Computed values

Hf2PdNi3Al2 in P-4m2, neutral Ni-on-Hf antisite, 32-atom cell, from the pure elements
functional: DFT (r2SCAN)
E_f: 1.83 eV

BiSn2SbTe5(010) in Cm, 12.4 Å film
functional: PET-OMat-S (machine-learned potential)
γ_surf: 0.08 J/m²

NiPdGe in P4/nmm, Si_Ge, 1 in 8
functional: WC
density of states within about 0.4 eV of the Fermi energy: 0.228 states/eV per atom

Ir5VSc2B2 in P4/mbm, Ru_Ir (4-fold site), 1 in 20
functional: DFT-LDA
density of states within about 0.4 eV of the Fermi energy: 0.628 states/eV per atom
spin polarization near the Fermi level: 6.06 %
highest spin moment of any atom: 0.224 Bohr magnetons

Pt2MoSi3 in Pmc21
functional: HISS
density of states within about 0.4 eV of the Fermi energy: 0.139 states/eV per atom

Fe2PdCo6 in C2/m
functional: PET-OMat-S (machine-learned potential)
enthalpy of formation: 0.03 eV per atom

Ag7CuRh6 in Amm2
functional: MACE-MPA-0 (machine-learned potential)
shear modulus (VRH average): 47.61 GPa
Young's modulus E in the Hill approximation: 126.0 GPa
maximum phonon frequency at Γ (simulation cell): 175.8 cm-1
excess enthalpy over a mechanical mixture of I4/mmm Rh3Cu4 and I4/mmm Rh3Ag4: 14.04 meV atom⁻¹
polycrystalline Poisson's ratio ν (Hill average): 0.323
longitudinal sound speed in the polycrystalline material: 4.125 km/s

Ti5HfN4O6 in Cm, Si_N (site 1 of 4), 1 in 12
functional: DFT (r2SCAN)
total magnetization of the cell: 1 Bohr magnetons
highest spin moment of any atom: 0.282 Bohr magnetons

SrMgIrO6 in P312
functional: MACE-MPA-0 (machine-learned potential)
min. optical phonon freq. at Γ (imag. as negative): 97.94 cm-1

BiPtSb(001) in P213, 6.6 Å film
functional: SevenNet-0 (machine-learned potential)
γ_surf: 0.44 J/m²

Ni3Fr2S4(110) in Fmmm, 5.1 Å film
functional: DFT (PBEsol)
highest spin moment of any atom: 0.583 Bohr magnetons

Nb5Ta2TiC4 in P3m1, W_Ti, 1 in 4
functional: HISS
density of states within about 0.4 eV of the Fermi energy: 0.210 states/eV per atom

Heusler AlTiZr2(110), 7.2 Å film
functional: DFT (PBEsol)
calculated electronic band gap: 0.00 eV

CuTa5(110) in C2/m, 6.4 Å film
functional: SevenNet-l3i5 (machine-learned potential)
γ_surf: 2.20 J/m²

CuIr, (110) slab, about 8 Å thick ({110} on the underlying tetragonal axes), with Ni for the outermost Cu
functional: DFT (r2SCAN)
net spin moment: 0.41 Bohr magnetons per atom

Ca3PBr3 in Pm-3m, Cu substituting for Ca, 4.76% Cu
functional: DSH
calculated largest Eg near the Fermi energy: 1.732 eV
calculated HOMO-LUMO energy gap ΔEHL: 1.605 eV
total magnetization of the cell: 1 Bohr magnetons
highest spin moment of any atom: 0.634 Bohr magnetons

GaAuS2(11-20) in R-3m, 5.4 Å film
functional: optB88-vdW
remark: doubtful: the cell's symmetry or starting geometry may have kept it from a lower structure
IP: 6.16 eV

wurtz-stannite Cu2MgSiS4, Nb_Cu, 1 in 8
functional: HSE12s
calculated largest Eg near the Fermi energy: 1.207 eV
calculated HOMO-LUMO energy gap ΔEHL: 1.207 eV
total magnetization of the cell: 4 Bohr magnetons
highest spin moment of any atom: 2.057 Bohr magnetons
lab value: undoped Cu2MgSiS4 (orthorhombic, Pmn21): band gap = 3.2 eV

MoTa2Zr2C5 in C2/m
functional: r²SCAN+SOC
density of states within about 0.4 eV of the Fermi energy: 0.276 states/eV per atom

BeLiN(001) in P21/c, 9.4 Å film
functional: HISS
calculated electronic band gap: 3.13 eV

In2AuLa3Mg3(10-10) in P-62m, 6.6 Å film
functional: DFT (PBEsol)
γ_surf: 1.09 J/m²

Pt8Ta(110) in I4/mmm, 11.8 Å film
functional: PET-MAD-S 1.6 (machine-learned potential)
γ_surf: 1.86 J/m²

Y3InN in Pm-3m
functional: vdW-DF3-opt2
density of states within about 0.4 eV of the Fermi energy: 0.408 states/eV per atom

TcRb2Br2I4 in C2/m
functional: MS-B86bl
calculated electronic band gap: 0.00 eV